First-principles data

DFT-PBEsol predicts that the band of the Ga-O stretch of OH bonded to Ga (one mode per cell) at the reacting site after the step O-AlCl2* + H2O → O-AlCl(OH)* + HCl (earlier: AlCl3 monomer binds at O-H and loses Cl as HCl) on a-InGaZnO4 terminated by OH at an areal density of 6.9 nm⁻² (1.2 nm² cell) (remark: not checked against measurements; one small patch, and a learned potential made the glass; the product may have lower forms; rough, from few k-points) has an in-plane IR intensity per cell (x + y) of 180 km/mol.
CCSD(T)//ωB97X-D3(BJ) gives the gas-phase dissociation TiCp(NH2)2 → Ti(NH2)2 + Cp (remark: not checked against measurements) a BDE at 0 K of 4.50 eV.
DFT-r2SCAN gives Zr on Hf's site next to interstitial N in monoclinic HfO2 (P21/c) (charge +3, atom: O with 1 N at 1.44 Å and 3 Hf at 2.24 to 2.60 Å, 1.4 Å from the defect) a ground-state Bader charge of O of -0.88 e and a Δq_Bader(O) relative to the pristine bulk of 0.47 e.
HSE06 on r2SCAN geometries predicts that an O atom (bonded to 1 In and 3 Zn; 2.98 Å from the defect) at an O vacancy holding one H (charge -1; as H on metal; the missing O was bonded to 2 In and 2 Zn; nearest metals In at 1.9 Å, Zn at 2.1 Å, Zn at 2.1 Å, In at 2.2 Å and Zn at 3.5 Å) in amorphous InZnO_x (In/Zn = 1/2) (remark: such values missed their lab check; a learned potential made the glass; it may ionize in a larger cell; metals trap two of the electrons, and in HSE06 such forms are almost never as stable as charge +1; the sign means little, as η is near 1) has a ¹⁷O quadrupole coupling constant (C_Q) of -1.79 MHz.